* V$_5$Cr$_4$Ni intermetallic in P4/mmm, No. 123, (101) surface, 11.3 Å thick film: LDA (remark: doubtful: it includes the strain energy of another functional's geometry) surface energy 3.5 J/m2
* ScMnGe in I4/mmm: HSE06 (remark: doubtful: the cells may be in different spin or electronic states, so their differences needn't come from the stated change) net moment 1.2 μB/atom
* Ca$_6$Ag$_{16}$N (calcium silver nitride) in Im$\bar{3}$m, No. 229, substitutional Hf impurity at the Ca site (Hf$_{\mathrm{Ca}}$), sublattice concentration 1/12: HSE06 density of states within about 0.4 eV of the Fermi level 0.335 states/eV per atom
* MnCoB$_2$ (manganese cobalt boride) in Pmc2$_1$, No. 26, neutral Mn-on-Co antisite defect (Mn$_{\mathrm{Co}}$), 32-atom cell, μ$_i$ = μ$_i$(pure element): PBEsol defect formation energy -0.3 eV
* Zr$_2$B (zirconium boride) in R3m, No. 160: r2SCAN density of states within about 0.2 eV of the Fermi level 0.657 states/eV per atom
* stannite CZGeSe, substitutional Pd impurity at the Cu site (Pd$_{\mathrm{Cu}}$), sublattice concentration 1/8: r2SCAN substitution energy 0.8 eV
* A15 trimolybdenum silicide, substitutional Sb impurity at the Si site (Sb$_{\mathrm{Si}}$), sublattice concentration 1/8: r2SCAN lattice constant a 4.912 Å, mean distance from the doped site to its 12 nearest neighbours 2.812 Å, change in volume per atom 1.711 %
* NbGaF$_6$ (niobium gallium fluoride) in P312, No. 149, substitutional W impurity at the Nb site (W$_{\mathrm{Nb}}$), sublattice concentration 1/6: HSE06 calculated widest gap near the Fermi level 2.120 eV, calculated gap between filled and empty levels 1.204 eV, net spin moment of the cell 1 μB, largest spin moment on one atom 0.821 μB
* dibismuth triselenide(100) surface in P2$_1$/m, No. 11, 21.7 Å thick film: HSE06 surface energy 0.1 J/m2
* ordered SrGa$_{0.5}$Al$_{3.5}$ in P$\bar{4}$m2, No. 115, substitutional Ge impurity at the Ga site (Ge$_{\mathrm{Ga}}$), sublattice concentration 1/4: BEEF-vdW density of states within about 0.4 eV of the Fermi level 0.270 states/eV per atom
* CsVSe$_2$ (cesium vanadium selenide) in C2/c, No. 15, (100) surface, 10.5 Å thick film: r²SCAN+D3(BJ)-ATM work function 3.3 eV
* LiAuH$_2$ (lithium gold hydride) in R$\bar{3}$m, No. 166, (11$\bar{2}$0) surface, 14.1 Å thick film: HSE06 distance between the film's outermost nuclei 13.11 Å, shortest distance between two atoms 1.644 Å
* Ti$_3$RhCo$_2$Ir$_6$ intermetallic in P2/m, No. 10: PET-OMat-S (machine-learned potential) shear modulus (Hill average) 142.1 GPa, Young's modulus (Hill average) 358.7 GPa, highest zone-centre vibration of the computed cell 264.9 cm⁻¹, energy of mixing from Ti3RhCo8 and Ti3RhIr8 in the P2/m structure -5.216 meV/atom, Poisson's ratio (Hill average) 0.263, longitudinal speed of sound in a polycrystal 5.400 km/s
* CoCu intermetallic in R$\bar{3}$m, No. 166: SevenNet-0 (machine-learned potential) energy of formation 0.0 eV/atom
* Ba3Ga4Si2 in C2/m: PET-OMat-S (machine-learned potential) shear modulus (Hill average) 29.48 GPa, Young's modulus (Hill average) 70.75 GPa, Poisson's ratio (Hill average) 0.200, longitudinal speed of sound in a polycrystal 4.001 km/s, transverse speed of sound in a polycrystal 2.450 km/s, elastic Debye temperature 265.0 K
* Rb$_3$O$_4$F(100) surface in I4/mmm, No. 139, 8.1 Å thick film: HSEsol (remark: doubtful: it includes the strain energy of another functional's geometry) surface energy 0.2 J/m2
* AgCdHgAlTe$_4$ in I$\bar{4}$, No. 82: LDA transverse speed of sound in a polycrystal 1.571 km/s, elastic Debye temperature 166.9 K
* TiTaSn$_4$ intermetallic in I4/mcm, No. 140, neutral Sn-on-Ti antisite defect (Sn$_{\mathrm{Ti}}$), simulation box of 24 atoms: HSEsol density of states within about 0.4 eV of the Fermi level 0.433 states/eV per atom
* Cu$_2$Ni$_3$Sn$_2$ intermetallic in Cm, No. 8: HSE06 calculated band gap 0.0 eV
* In3Ga2As2Sb3 in I-4m2, (100) surface, 6.6 Å film: r2SCAN ionization energy 4.6 eV
* BaCa$_2$Ag$_3$O$_6$ (barium calcium silver oxide) in C2/m, No. 12: PBEsol density of states within about 0.4 eV of the Fermi level 0.168 states/eV per atom
* ordered ZrS$_{1.5}$Te$_{0.5}$ in C2/m, No. 12, substitutional Sb impurity at the S site (Sb$_{\mathrm{S}}$) (site 2 of 3), sublattice concentration 1/18: rVV10 substitution energy 2.8 eV
* SrCuSeF(100) surface in P4/nmm, No. 129, 4.0 Å thick film: HSE06 surface energy 0.5 J/m2
* ScInGa$_2$O$_6$ (scandium indium gallium oxide) in Imm2, No. 44: MACE-MPA-0 (machine-learned potential) bulk modulus 165 GPa
* Co$_3$Cu$_4$Ni intermetallic in Pm, No. 6: SevenNet-l3i5 (machine-learned potential) bulk modulus 198 GPa
* Pt$_2$Bi$_3$Te (platinum bismuth telluride) in P$\bar{3}$, No. 147: BEEF-vdW density of states within about 0.4 eV of the Fermi level 0.490 states/eV per atom
* Cs4Cu3AgO4 in Fmm2: vdW-DF3-opt1 volume 24 Å³/atom
* PtPd$_9$Au$_2$ intermetallic in P4/mmm, No. 123, neutral Au vacancy (V$_{\mathrm{Au}}$), simulation box of 24 atoms: LDA density of states within about 0.4 eV of the Fermi level 1.552 states/eV per atom
* In3Al2AsSb4 in I-4m2, (100) surface, 8.9 Å film: WC (remark: doubtful: it includes the strain energy of another functional's geometry) surface energy 0.5 J/m2
* Sr$_3$ScTa$_2$O$_9$ (strontium scandium tantalum oxide) in P$\bar{3}$m1, No. 164, neutral Sc-on-Sr antisite defect (Sc$_{\mathrm{Sr}}$) (site 2 of 2), 30-atom cell, μ$_i$ = μ$_i$(pure element): LDA (remark: doubtful: it includes the strain energy of another functional's geometry) defect formation energy 2.7 eV
* In$_3$As$_2$Sb in Cmc2$_1$, No. 36, substitutional Pb impurity at the In site (Pb$_{\mathrm{In}}$) (site 3 of 3), 16.7% Pb substitution: r2SCAN lattice constant a 4.467 Å, lattice constant b 23.11 Å, lattice constant c 7.372 Å, mean distance from the doped site to its 4 nearest neighbours 2.859 Å, change in volume per atom 3.524 %
* HfMoSi$_4$ (hafnium molybdenum silicide) in P4/mmm, No. 123, (110) surface, 6.8 Å thick film: TM work function 4.1 eV